Simulation summary

crystal & space group & case & functional & density of states within about 0.2 eV of the Fermi level [states/eV per atom] & energy relative to the unstrained cell [meV/atom] & mean in-plane stress, positive in tension [GPa] \\
\hline
WMoP2Sb2 & Cm & +2.4% isotropic strain within the (001) plane & PBEsol & 0.255 & 17.15 & 6.409 \\